Relaxed structures from a DFT study of interstitial Cu near the interface of SiO2 on Si3N4

They can include metastable forms and reference structures, such as a clean host or a free molecule. Learned potentials proposed many of the starting structures, and made any amorphous part.

A periodic cell (CuH22N162O150Si194, net moment 1 μB), relaxed in HSE06:
529
Lattice="11.3 11.3 0 -11.3 11.3 0 0.0291 0.0511 25.4063" pbc="T T T"
O -2.86 8.85 0.012
Si 1.053 19.343 0.018
O 6.309 10.145 0.126
Si 6.868 8.624 0.229
O -4.952 10.204 0.179
Si -4.408 8.676 0.274
Si 3.215 9.722 0.293
Si -8.082 9.807 0.323
O 10.463 10.613 0.347
O -2.236 17.187 0.327
O -2.289 5.898 0.367
N 1.807 6.466 0.354
N -0.567 7.861 0.444
O -0.8 10.581 0.371
N 1.885 17.935 0.39
N -0.577 19.214 0.447
Si -1.671 2.268 0.704
Si -1.728 13.442 0.686
O 5.024 5.918 0.772
N 4.211 8.369 0.797
N -7.084 8.464 0.828
O 4.99 17.3 0.768
N 1.686 9.253 0.883
Si 1.144 13.124 0.941
O -0.239 14.125 0.871
N 1.676 20.672 0.91
O -0.221 2.963 0.958
Si 6.09 16.146 1.044
Si 1.147 2.037 1.073
N 3.773 11.139 1.067
N -7.505 11.205 1.118
Si 3.416 15.18 1.131
Si -5.157 16.091 1.076
N -3.009 3.118 1.272
Si 3.483 3.835 1.339
Si -5.782 10.94 1.317
Si 5.507 10.922 1.259
O 2.526 13.832 1.334
N -2.985 14.364 1.313
Si -1.289 6.614 1.413
Si -1.274 17.946 1.393
N 6.245 12.367 1.566
N 5.027 14.842 1.595
N -5.029 12.362 1.673
O -8.747 13.851 1.688
N -6.204 14.828 1.74
N 6.638 7.973 1.822
N -4.671 8.006 1.851
Si -0.683 11.097 1.932
Si 10.602 11.151 1.905
N -2.059 12.125 1.872
N 9.244 12.201 1.855
N -0.059 16.803 1.927
N -0.091 5.514 2.008
Si 1.53 6.133 1.975
Si 1.572 17.482 1.954
Si -3.527 12.893 2.146
Si 7.744 12.928 2.055
N 0.665 0.901 2.23
N 0.676 12.16 2.244
N 2.721 4.966 2.349
N 2.708 16.236 2.272
N -4.225 5.306 2.406
Si 5.045 8.431 2.366
Si -6.262 8.466 2.393
N -4.157 16.588 2.404
Si 1.318 9.183 2.579
Si 5.466 13.507 2.63
Si 1.309 20.541 2.596
Si -3.293 3.92 2.775
N -6.089 10.097 2.837
N 5.21 10.076 2.782
Si -5.78 13.487 2.756
Si -3.242 15.203 2.802
Si -3.916 6.936 2.949
N -2.157 7.101 2.897
N -0.308 9.74 2.884
Si 3.752 11.031 2.858
Si -7.537 11.058 2.908
Si -3.894 18.227 2.939
N -2.135 18.404 2.882
N -0.321 21.097 2.874
H -1.011 9.013 2.958
H -1.023 20.373 2.969
N 1.488 7.539 3.085
N 1.477 18.874 3.079
N -4.217 13.882 3.446
N 7.012 13.892 3.364
Si -0.286 15.916 3.412
Si -0.331 4.62 3.453
H 3.599 6.949 3.472
N -8.907 10.214 3.534
N 2.392 10.186 3.506
H 3.62 18.229 3.473
N 4.263 12.608 3.56
N -1.832 3.857 3.716
N -6.896 7.52 3.693
N 4.417 7.5 3.679
N -6.992 12.599 3.66
N 0.911 14.717 3.682
N -1.777 15.154 3.722
Si 0.703 1.704 3.841
N 0.868 3.433 3.75
Si 0.719 12.996 3.822
Si 2.415 15.541 3.797
Si 2.374 4.245 3.86
H -1.587 1.849 4.082
H -1.557 13.194 4.115
N -0.839 1.291 4.461
Si -1.654 6.713 4.533
N -0.824 12.594 4.455
Si -1.631 18.007 4.517
N -0.147 5.998 4.643
N -4.478 7.382 4.58
N 6.833 7.371 4.566
N -0.12 17.287 4.594
N 2.412 5.673 4.739
Si 1.336 6.917 4.731
N 2.434 16.969 4.684
Si 1.358 18.22 4.707
N 1.966 12.442 4.9
N -9.348 12.455 4.921
N 3.422 3.533 5.01
N 3.442 14.829 4.966
N -2.873 5.552 5.112
Si 5.249 7.205 5.149
Si -9.407 10.731 5.117
Si 1.898 10.718 5.094
Si -7.784 13.174 5.127
Si 3.53 13.166 5.078
N -2.85 16.849 5.092
Si -6.059 7.214 5.158
H -3.874 13.787 5.207
H 7.378 13.77 5.19
Si -2.286 4.011 5.438
Si -2.243 15.323 5.448
N 0.331 10.415 5.67
N 0.326 21.713 5.679
N -2.041 7.775 5.844
Si -1.012 11.609 5.78
Si 10.283 11.607 5.784
N -2.021 19.069 5.831
Si -3.521 6.847 5.92
N 8.043 14.002 5.936
Si 3.307 16.289 5.933
Si -3.504 18.141 5.906
Si 3.308 4.997 5.966
N 4.873 5.664 6.011
N -3.219 14.022 5.962
N 4.863 16.97 6.011
N 1.856 7.698 6.216
N 3.076 10.137 6.231
N 1.865 18.983 6.201
H -0.459 4.976 6.342
N -8.234 10.142 6.253
N -2.377 10.681 6.269
N 8.923 10.673 6.269
H -5.751 10.67 6.428
H 5.555 10.663 6.412
H -0.408 16.281 6.362
N 5.069 8.268 6.546
N -1.132 4.276 6.631
N -6.237 8.277 6.553
N -1.106 15.606 6.648
N -7.126 12.833 6.696
N 4.185 12.83 6.657
Si -7.945 8.519 6.796
Si 3.359 8.519 6.793
Si -2.008 9.082 6.888
Si -2 20.375 6.883
Si -7.022 11.13 6.98
Si 4.283 11.129 6.958
N -0.574 0.845 7.324
N -0.568 12.146 7.319
N 2.276 16.459 7.344
N 2.287 5.172 7.378
N -4.304 6.553 7.394
Si 0.356 10.633 7.376
Si -5.501 16.568 7.42
Si 5.787 16.569 7.423
N -4.288 17.847 7.379
Si 0.35 21.936 7.386
Si -3.822 13.79 7.548
Si 7.465 13.781 7.536
N -5.231 14.84 7.644
N 6.062 14.841 7.638
Si 1.834 6.794 7.745
N 7.7 9.15 7.725
N -3.609 9.161 7.73
Si -3.32 10.894 7.743
Si 7.982 10.886 7.742
Si 1.835 18.082 7.732
Si -4.975 8.134 7.847
Si 6.333 8.125 7.841
N -0.542 9.279 7.945
N -4.501 12.172 7.914
N 6.796 12.161 7.905
N -0.542 20.575 7.946
N -9.672 11.506 8.144
N 1.635 11.503 8.132
Si -6.619 13.848 8.092
Si 4.679 13.841 8.07
Si -1.047 3.786 8.228
Si -1.037 15.092 8.241
N 0.59 3.155 8.262
N 3.174 7.691 8.323
N 0.593 14.451 8.268
N 3.167 18.981 8.32
Si 0.532 1.492 8.412
Si 0.539 12.788 8.409
N -2.376 2.707 8.49
N -2.363 14.013 8.502
Si 1.959 4.062 8.629
Si 1.965 15.361 8.616
N -7.086 10.844 8.705
N 4.216 10.842 8.685
N 4.915 5.541 8.839
N 4.9 16.837 8.842
N 0.589 6.951 8.941
N -8.03 14.39 8.883
N 3.27 14.381 8.866
N 0.588 18.244 8.93
N -2.42 11.157 9.181
N 8.875 11.155 9.182
Si -5.635 11.671 9.235
Si 5.664 11.665 9.224
Si 0.239 8.603 9.297
Si 0.243 19.896 9.295
Si 4.308 7.012 9.434
Si -8.709 10.968 9.434
Si 2.595 10.965 9.423
Si 4.301 18.311 9.437
N -5.681 8.143 9.458
N 5.63 8.139 9.455
N -1.076 4.854 9.57
Si -1.884 12.751 9.573
Si 9.405 12.754 9.572
N -1.073 16.159 9.582
H -6.013 16.283 9.597
H 5.273 16.275 9.598
N -6.204 13.158 9.709
N 5.096 13.154 9.692
N 1.691 9.547 9.857
N 1.692 20.843 9.86
N -0.215 1.267 9.967
N -0.205 12.558 9.965
H -1.94 4.862 10.091
H -1.91 16.109 10.142
N 1.72 16.134 10.147
N 1.706 4.826 10.161
Si 0.246 5.736 10.196
Si 0.254 17.039 10.195
N -4.829 10.645 10.29
N 6.468 10.644 10.288
Si -7.737 13.594 10.415
Si 3.567 13.592 10.403
Si -3.244 11.176 10.671
Si 8.051 11.176 10.673
N -8.895 12.293 10.665
N 2.412 12.289 10.655
Si -5.427 9.135 10.837
Si 5.88 9.131 10.836
N -0.393 8.68 10.889
N -0.393 19.972 10.885
N 3.869 6.485 11.024
H -2.496 7.037 11.029
N -2.85 12.872 10.969
N 8.44 12.872 10.969
N 3.87 17.787 11.029
H -2.499 18.331 11.041
Si 2.928 5.018 11.344
Si 2.932 16.317 11.341
Si 0.646 0.857 11.369
Si 0.657 12.152 11.366
Si 1.178 9.207 11.457
Si 1.174 20.506 11.459
N -7.634 14.773 11.709
N 3.665 14.767 11.702
N -0.13 6.25 11.833
Si -1.326 7.534 11.764
N -0.126 17.547 11.833
Si -1.325 18.832 11.767
O -4.243 8.74 11.912
O 7.062 8.742 11.915
N -6.821 9.162 11.906
N 4.484 9.158 11.902
N -2.591 10.756 12.227
N 8.709 10.758 12.229
Si -7.531 7.63 12.313
Si 3.772 7.628 12.309
N -10.353 10.672 12.266
N 0.959 10.671 12.267
N 2.045 8.01 12.387
N 2.042 19.31 12.392
Si -2.212 12.468 12.483
Si 9.081 12.471 12.483
N -0.515 1.59 12.591
N -0.504 12.885 12.589
O 2.237 5.418 12.772
O 2.235 16.711 12.768
Si 1.157 6.616 12.926
O -5.697 16.03 12.942
Si 1.158 17.911 12.928
Si -3.856 9.933 12.992
Si 7.45 9.931 13.002
N -5.208 11.054 13.022
N 6.099 11.053 13.023
O 5.586 16.026 12.951
N -1.698 8.15 13.317
Si -6.682 10.232 13.306
Si 4.627 10.229 13.301
Si -6.78 14.83 13.255
Si 4.51 14.819 13.257
N -1.692 19.463 13.317
H -1.127 8.962 13.527
O -8.033 11.108 13.506
O 3.284 11.116 13.492
H -1.115 20.271 13.523
O -3.267 12.945 13.648
O -5.903 13.531 13.586
O 5.397 13.526 13.584
N 4.661 7.046 13.748
O 8.034 12.943 13.657
N -6.649 7.047 13.754
Si -9.595 10.742 13.787
Si 1.727 10.743 13.782
Si -5.305 5.949 13.928
O -3.857 6.736 13.899
Si -4.792 12.441 13.94
Si 6.508 12.439 13.945
Si -5.286 17.256 13.915
O -3.842 18.05 13.891
Si 0.11 1.88 14.133
Si 0.115 13.165 14.136
O 1.158 3.097 14.208
O 1.14 14.398 14.25
O 0.843 6.892 14.504
Si -2.9 7.928 14.517
O 0.84 18.182 14.506
Si -2.886 19.237 14.524
O 3.585 3.728 14.609
N -3.731 9.435 14.639
O -10.358 11.875 14.608
O 0.971 11.875 14.607
O 3.574 15.007 14.613
O 1.54 9.428 14.668
N 7.57 9.438 14.656
O 1.505 20.725 14.668
N -6.446 9.541 14.889
N 4.852 9.539 14.885
O -1.061 2.129 15.195
Si -6.783 7.916 15.243
Si 4.525 7.913 15.237
O -1.077 13.361 15.183
O -5.092 16.461 15.325
O 6.172 16.454 15.34
Si 2.229 3.301 15.422
Si 1.542 8.025 15.451
O -4.9 11.828 15.453
O 6.395 11.828 15.458
Si 2.229 14.588 15.45
Si 1.528 19.323 15.453
Si -5.012 10.191 15.617
Si 6.275 10.193 15.635
O 3.058 7.622 15.826
O 3.047 18.935 15.823
O -2.206 7.751 15.961
O -2.175 19.048 15.96
O -5.68 7.391 16.337
O 5.643 7.4 16.322
O -8.903 13.191 16.254
O 2.414 13.181 16.29
O 1.531 4.39 16.453
O 1.542 15.674 16.489
Si -4.991 5.958 16.732
Si -4.957 17.272 16.713
Si -1.071 1.987 16.797
O -0.806 5.802 16.839
Si -1.071 13.256 16.787
O 0.83 8.254 16.873
O -0.768 17.115 16.885
O 0.828 19.548 16.881
Si -2.02 6.786 17.24
O -5.147 9.968 17.227
O 6.095 9.989 17.247
O -2.554 12.814 17.175
O 8.732 12.884 17.175
O 0.069 0.96 17.277
O -3.493 6.09 17.341
O 0.086 12.262 17.292
O -3.468 17.406 17.341
Si -1.99 18.098 17.253
Si 0.21 4.675 17.395
Si -9.623 12.201 17.376
Si 1.691 12.203 17.418
Si 0.212 15.947 17.425
O -0.711 3.369 17.508
O -9.334 10.584 17.477
O 1.971 10.581 17.517
O -0.753 14.667 17.453
O -5.82 16.429 17.745
O 5.454 16.422 17.777
Si 1.219 9.25 18.106
Si 1.233 20.556 18.1
O -6.624 14.094 18.379
O 4.642 14.106 18.509
Si -5.476 10.765 18.605
Si 5.81 10.783 18.643
Si -3.334 13.075 18.552
Si 7.948 13.105 18.559
O -4.028 14.539 18.581
O 7.241 14.559 18.63
O -1.662 7.511 18.658
O -0.208 9.681 18.746
O -6.927 11.463 18.747
O -4.475 11.993 18.716
O 6.825 12.002 18.699
O -9.044 12.872 18.735
Si -5.499 15.205 18.731
O -1.643 18.829 18.671
O -0.191 20.999 18.739
O 2.239 12.869 18.79
Si 5.771 15.225 18.802
O 0.587 5.085 18.896
O 4.368 11.482 18.868
O 0.583 16.271 18.943
Si -7.479 12.94 19.13
O 2.095 8.386 19.189
O 2.124 19.715 19.188
Si 3.786 12.951 19.256
Si -1.34 8.841 19.546
Si -1.309 20.159 19.556
O -2.265 12.793 19.721
O 9.022 12.811 19.718
O -2.752 9.587 19.761
O 8.574 9.592 19.78
O -5.284 9.818 19.91
O 6.046 9.828 19.938
O 3.832 6.554 20.218
O -5.562 15.913 20.174
O 5.716 15.947 20.235
O 3.798 17.853 20.31
Si 0.731 4.962 20.496
Si 2.499 7.46 20.476
Si 2.472 18.788 20.499
Si 0.722 16.264 20.554
O 1.835 3.805 20.727
O -7.386 13.398 20.674
Si -3.953 9.832 20.836
O 3.83 13.392 20.808
O 1.306 6.432 20.919
Si 7.38 9.832 20.86
O 1.827 15.131 20.856
O 1.241 17.781 20.854
Si 4.836 5.598 21.08
O -0.735 8.737 21.062
O -0.685 20.079 21.065
Si -2.38 12.275 21.248
Si 8.949 12.298 21.248
Si 4.81 16.904 21.171
O -0.652 4.538 21.283
O -0.683 15.813 21.3
Si 3.126 3.231 21.511
O -3.685 11.316 21.482
O 7.66 11.314 21.509
O -1.118 11.342 21.629
O 10.232 11.391 21.599
O 2.86 8.449 21.716
Si 3.078 14.541 21.678
O 2.82 19.796 21.732
O 3.992 4.526 21.961
O -5.512 6.529 22.042
O 5.795 6.515 21.976
O -4.037 8.704 21.989
O 7.293 8.677 22
O -2.423 13.697 22.04
O 8.945 13.712 22.042
Si -0.493 9.946 22.145
O 4.002 15.817 22.073
Si -0.459 21.299 22.14
O 1.089 10.247 22.356
O -10.189 10.337 22.37
Si -1.26 14.772 22.426
Si -1.271 3.554 22.458
O -8.653 13.752 22.817
O -0.046 13.779 22.825
Si -4.483 7.422 22.895
Si 6.828 7.37 22.863
O -0.028 2.691 23.006
Si 2.166 9.199 22.957
Si -9.122 9.282 22.979
O 2.608 13.748 22.992
O -3.193 6.517 23.289
O -3.207 17.714 23.251
O -1.171 9.461 23.525
O 1.308 16.646 23.528
O -1.184 20.817 23.5
Si 1.396 2.937 23.684
O -1.983 4.34 23.683
O -1.886 15.567 23.732
O 1.457 4.614 23.759
O 1.267 8.138 23.797
Si 1.235 13.82 23.822
O 1.243 19.58 23.839
O 3.679 6.538 24.008
O 3.206 9.816 24.049
O 3.715 18.082 23.972
O -8.086 9.911 24.076
Si -2.97 5.381 24.432
N 6.131 7.768 24.38
N -5.144 7.855 24.414
Si -2.939 16.621 24.424
Si 2.517 17.068 24.45
Si 2.547 5.496 24.589
H -1.864 13.021 24.721
H 9.552 13.12 24.743
O 1.49 1.893 24.92
O 1.242 12.526 24.863
Cu 0.372 15.662 24.935
O -4.391 4.803 25
O 3.285 15.744 25.033
O -4.34 16.027 25.025
Si 4.717 7.161 25.123
Si -6.57 7.275 25.142
Si -1.323 9.268 25.115
Si -1.352 20.599 25.084
O 3.363 4.235 25.197
O 8.44 8.868 25.334
Si 1.082 7.979 25.388
